tetragonal ScFe2Ge2 (space group I4/mmm) by r²SCAN => magnetic moment on the iron atom 2.72 μ_B, magnetic moment on the germanium atom -0.05 μ_B
cubic Cs2PbCdBr6 (space group Fm-3m) by r2SCAN+rVV10 => conduction-band density-of-states effective mass 0.70 m_e, CB effective density of states at 300 K 1.5e+19 cm⁻³, energy separation to the next conduction band 2.52 eV, m_h 0.59 m_e, density of states effective mass of holes 1.7 m_e, N_V (300 K) 5.7e+19 cm⁻³
Sr2Rh3PdSn4 (space group P-4m2) by r²SCAN => imaginary part of the interband dielectric function at 3 eV 6.5, imaginary part of the interband dielectric function at 5 eV 6.5
Ti2FePdSb2 (space group I-42d) by HSE (remark: HSE06's gap comes out well under the semilocal one, so its electrons may have settled in another state) => calculated E_gap 0.00 eV
C10H16N2O9S3 (space group P-1) by r2SCAN + spin-orbit coupling => spin splitting ΔE_VB 0.00 meV, spin-splitting parameter α of the valence band 0.00 eV Å, SOC-induced conduction-band spin splitting 0.00 meV, spin-splitting coefficient α for conduction electrons 0.00 eV Å
orthorhombic ThAs2 (thorium diarsenide) (space group Pnma) by r²SCAN => imaginary part of the interband dielectric function at 0.5 eV 9.2, imaginary part of the interband dielectric function at 0.75 eV 10, imaginary part of the interband dielectric function at 1 eV 13, imaginary part of the interband dielectric function at 1.25 eV 16, imaginary part of the interband dielectric function at 1.5 eV 18, imaginary part of the interband dielectric function at 2 eV 20
monoclinic Ce2ThPu3P6 (space group C2/m) by r²SCAN => formation energy -1.66 eV/atom
monoclinic Na3Ag4F8 (space group C2/m) by r²SCAN => net spin moment 0.04 Bohr magnetons per atom
tetragonal La2MnAlO6 (space group P4/mmm) by r2SCAN+U => average QTAIM atomic volume of La 17.3 Å³, average QTAIM atomic volume of Mn 6.9 Å³, average QTAIM atomic volume of Al 3.1 Å³, average QTAIM atomic volume of O 11.6 Å³
tetragonal CaScCr2O8 (space group I-4m2) by r2SCAN+U => intraband plasma frequency 0.55 eV, root mean square (RMS) electron velocity on the Fermi surface 1.00 ×10⁵ m/s, product of resistivity and mean free path 279 ×10⁻¹⁶ Ω m², minimum unscreened plasma frequency 0.53 eV, ω_p,max 0.58 eV, product of resistivity and electron mean free path along the most favourable axis 188 ×10⁻¹⁶ Ω m²
Sm2Si2O7 (space group P21/c) by r²SCAN => electron band mass 2.20 m_e
tetragonal La2Nb2O5Se2 (space group I4/mmm) by r²SCAN => unscreened Drude plasma energy 2.51 eV, smallest principal Drude plasma energy ħω_p 0.18 eV, position of the lowest plasmon resonance 1.28 eV, photon-energy span of the clear window above the plasmon 1.73 eV, solar absorptivity of the opaque material 70 %, VLT (10 nm film) 90 %
Zr3Ru4Sn (space group R-3m) by r²SCAN => occupation n_4d per Zr atom 2.9, occupied Zr 4d band centre relative to the VBM -3.01 eV, occupation n_4d per Ru atom 7.4, occupied Ru 4d band centre relative to the VBM -2.71 eV, occupation n_5s per Sn atom 1.3, occupied Sn 5s band centre relative to the VBM -8.74 eV
ZrP2 (space group I4/mcm) by r²SCAN => intraband plasma frequency 3.22 eV, root mean square (RMS) electron velocity on the Fermi surface 6.98 ×10⁵ m/s, product of resistivity and mean free path 33.6 ×10⁻¹⁶ Ω m², minimum unscreened plasma frequency 2.95 eV, ω_p,max 3.69 eV, product of resistivity and electron mean free path along the most favourable axis 26.2 ×10⁻¹⁶ Ω m²
monoclinic BaYCo4O7 (Y-114) (space group Cc) by r2SCAN+U => mean net atomic charge of Ba from Bader analysis 1.59 e, mean net atomic charge of Y from Bader analysis 2.25 e, mean net atomic charge of Co from Bader analysis 1.36 e, mean net atomic charge of O from Bader analysis -1.33 e
monoclinic Sr2InIrO6 (space group P2_1/c) by r²SCAN => net spin moment 0.00 Bohr magnetons per atom